Simulation summary

## CsRbPaO₄ (I4mm, No. 107)
r2SCAN meta-GGA results
states at the Fermi level per eV per atom of its element (Pa 6d): 0.009
states at the Fermi level per eV per atom of its element (Pa 5f): 0.21
states at the Fermi level per eV per atom of its element (O 2p): 0.31

## Ta₂Co₂Zn (P4/mbm, No. 127)
r2SCAN meta-GGA results
states at the Fermi level per eV per atom of its element (Ta 5d): 0.36
states at the Fermi level per eV per atom of its element (Co 3d): 0.34
states at the Fermi level per eV per atom of its element (Zn 3d): 0.010

## Nb₄ZnB (P4/mcc, No. 124)
r2SCAN meta-GGA results
states at the Fermi level per eV per atom of its element (Nb 4d): 0.88
states at the Fermi level per eV per atom of its element (Zn 3d): 0.032
states at the Fermi level per eV per atom of its element (B 2p): 0.17

## AgAl₃ (P1̄, No. 2)
r2SCAN meta-GGA results
states at the Fermi level per eV per atom of its element (Ag 4d): 0.079
states at the Fermi level per eV per atom of its element (Al 3p): 0.25

## MnGaSn2S5 (Cmc21)
r2SCAN+rVV10 results
states at the Fermi level per eV per atom of its element (Mn 3d): 0.11
states at the Fermi level per eV per atom of its element (Ga 4s): 0.002
states at the Fermi level per eV per atom of its element (Ga 4p): 0.004
states at the Fermi level per eV per atom of its element (Sn 5s): 0.034
states at the Fermi level per eV per atom of its element (Sn 5p): 0.019
states at the Fermi level per eV per atom of its element (S 3p): 0.056

## VMoAs₄ (Cm, No. 8)
r2SCAN meta-GGA results
states at the Fermi level per eV per atom of its element (V 3d): 0.70
states at the Fermi level per eV per atom of its element (Mo 4d): 0.48
states at the Fermi level per eV per atom of its element (As 4s): 0.014
states at the Fermi level per eV per atom of its element (As 4p): 0.086

## MoNi₅ (P6̄2m, No. 189)
r2SCAN meta-GGA results
states at the Fermi level per eV per atom of its element (Mo 4d): 1.08
states at the Fermi level per eV per atom of its element (Ni 3d): 0.97

## Ba2YRhO6 (Fm-3m)
r2SCAN meta-GGA results
states at the Fermi level per eV per atom of its element (Ba 5d): 0.062
states at the Fermi level per eV per atom of its element (Y 4d): 0.089
states at the Fermi level per eV per atom of its element (Rh 4d): 1.70
states at the Fermi level per eV per atom of its element (O 2p): 0.22

## 6H-perovskite Ba₃MgIr₂O₉
r2SCAN meta-GGA results
states at the Fermi level per eV per atom of its element (Ba 5d): 0.030
states at the Fermi level per eV per atom of its element (Ir 5d): 0.66
states at the Fermi level per eV per atom of its element (O 2p): 0.14

## RuPd₄ (I4/m, No. 87)
r2SCAN meta-GGA results
states at the Fermi level per eV per atom of its element (Ru 4d): 1.49
states at the Fermi level per eV per atom of its element (Pd 4d): 0.80

## Ti₂Ni₂Cu₂InGa (P4̄m2, No. 115)
r2SCAN meta-GGA results
states at the Fermi level per eV per atom of its element (Ga 4p): 0.24

## Mn₂RhAuN (P4/mmm, No. 123)
r2SCAN meta-GGA results
states at the Fermi level per eV per atom of its element (Mn 3d): 0.29
states at the Fermi level per eV per atom of its element (Rh 4d): 0.73
states at the Fermi level per eV per atom of its element (Au 5d): 0.10
states at the Fermi level per eV per atom of its element (N 2p): 0.20